Simulation summary

DFT (LDA) run on ScBrI2 (Cm) (remark: doubtful) finished: mean electron effective mass = 3.44 electron masses
DFT-PBEsol run on Ca8N4Se (F-43m) finished: mean electron effective mass = 1.15 electron masses
r²SCAN+D3(BJ) run on SiCN2 (Pmn21) finished: mean electron effective mass = 0.59 electron masses
DFT-HSE06 run on Ag2CuTaTe4 (P-42m) finished: mean electron effective mass = 1.02 electron masses
DFT-r2SCAN run on GaAl6Sb7 (I-4m2) finished: mean electron effective mass = 0.21 electron masses
DFT-PBEsol run on CsAgI2 (P4/nmm) (remark: doubtful: two programs disagree under PBEsol) finished: mean electron effective mass = 0.39 electron masses
r²SCAN-L run on Cd2AsI (I-42d) finished: mean electron effective mass = 0.10 electron masses
DFT-r2SCAN run on KBeSb (P-6m2) finished: mean electron effective mass = 0.45 electron masses
DFT-PBEsol run on Zn2GaAl3O8 (R-3m) finished: mean electron effective mass = 0.32 electron masses
mBJ run on KBeN (Cmce) finished: mean electron effective mass = 0.72 electron masses
DFT-r2SCAN run on Na2CaSnSTe3 (Cm) finished: mean electron effective mass = 0.51 electron masses
DFT (LDA) run on K3SbTe3 (R3m) finished: mean electron effective mass = 0.49 electron masses
DFT-PBEsol run on ordered CdS0.25Te0.75 (Pmn21) finished: mean electron effective mass = 0.07 electron masses
DFT-r2SCAN run on CaSb2TiO6 (R3) (remark: doubtful) finished: mean electron effective mass = 3.35 electron masses
DFT-r2SCAN run on Na2BaS2 (I4/mmm) (remark: doubtful) finished: mean electron effective mass = 0.61 electron masses
r²SCAN+D3(BJ)-ATM run on Rb2TlAsO4 (Imm2) (remark: doubtful) finished: mean electron effective mass = 0.92 electron masses
r²SCAN+D3(BJ)-ATM run on Sr2LuAgF8 (I4/mmm) finished: mean electron effective mass = 0.58 electron masses
DFT-r2SCAN run on YCuMo2O8 (P-1) finished: mean electron effective mass = 1.40 electron masses
DFT-r2SCAN run on Li2AuH5 (I4mm) finished: mean electron effective mass = 0.38 electron masses
vdW-DF3-opt1 run on AgBSeS (Cc) finished: mean electron effective mass = 0.58 electron masses
DFT-PBEsol run on Cd2Pb2SSe3 (P3m1) finished: mean electron effective mass = 0.26 electron masses
DFT-HSE06 run on KIBr2 (P63/mmc) finished: mean electron effective mass = 0.67 electron masses
r²SCAN+D3(BJ) run on ZrTiSn2S2Se6 (Cm) (remark: doubtful) finished: mean electron effective mass = 0.68 electron masses
DFT-r2SCAN run on TlMgInCl6 (P312) (remark: doubtful) finished: mean electron effective mass = 1.02 electron masses
DFT-PBEsol run on AgInSe2O8 (C2/m) finished: mean electron effective mass = 0.40 electron masses
PBEsol+D3(BJ) run on Ge2SSe3 (Cm) finished: mean electron effective mass = 0.37 electron masses
r²SCAN+D3(BJ)-ATM run on MgCdZn2Se3S (Cm) finished: mean electron effective mass = 0.16 electron masses
DFT-PBEsol run on NaAlSe2 (I-42d) finished: mean electron effective mass = 0.21 electron masses
PBEsol+U run on ZnSiN2 (I-42d) finished: mean electron effective mass = 0.37 electron masses
DFT (LDA) run on Ca3Se2Te (P-3m1) finished: mean electron effective mass = 0.35 electron masses
DFT (LDA) run on MgCd2Zn2Se5 (I-4m2) finished: mean electron effective mass = 0.08 electron masses
r²SCAN+D3(BJ)-ATM run on In6PAs5 (C222) finished: mean electron effective mass = 0.02 electron masses